{"compound": "rhombohedral AlGaO₃", "space_group": "R3c", "system": "biaxially strained by +3.6% in the (0001) plane", "method": "DFT (r2SCAN)", "static k value": 14.5}
{"compound": "wurtzite BP", "method": "DFT (r2SCAN)", "static k value": 8.8, "measured": "BP (cubic, F-43m): static permittivity = 11 (298 K)"}
{"compound": "rhombohedral BaTiO₃", "space_group": "R3m", "method": "DFT-PBE", "static k value": 31.5, "measured": "static permittivity = 500 (trigonal, 173 to 203 K, approximate, below 1e8 Hz)"}
{"compound": "orthorhombic SiO₂", "space_group": "Pbcn", "system": "cell parameters taken from GeO₂", "method": "DFT-PBEsol", "static k value": 26.3, "measured": "unstrained SiO2 (phase not stated): static permittivity = 3.9"}
{"compound": "ilmenite-type CaSnO₃", "system": "+1% strain applied along the [0001] axis", "method": "DFT-PBEsol", "static k value": 10.9, "measured": "unstrained CaSnO3 (Pnma): static permittivity = 14 (ceramic)"}
{"compound": "tetragonal Ba₂ZrSnO₆", "space_group": "P4/mmm", "system": "biaxially strained by +3.6% in the (110) plane", "method": "DFT-PBEsol", "static k value": 65.6}
{"compound": "antifluorite Na₂O", "system": "-1.2% strain applied along the [111] axis", "method": "DFT-PBE", "static k value": 7.5, "measured": "unstrained Na2O (Fm-3m): static permittivity = 15 (at 450 MHz)"}
{"compound": "antifluorite Li₂S", "method": "DFT-PBE", "static k value": 7.7}
{"compound": "orthorhombic ordered Ge₀.₅Sn₀.₅O₂", "space_group": "Cmmm", "method": "DFT-PBEsol", "remark": "doubtful", "static k value": 13.6}
{"compound": "anti-K2NiF4-type Ca₄As₂O", "method": "DFT (r2SCAN)", "static k value": 23.3}
{"compound": "t-HfO₂", "system": "(110)-plane biaxial strain: -3%, cell clamped out of plane", "method": "DFT-PBE", "static k value": 38.7, "measured": "HfO2 (phase not stated): static permittivity = 25 (gate dielectric)"}
{"compound": "2H-AgAlO₂", "method": "DFT-PBEsol", "static k value": 10.6}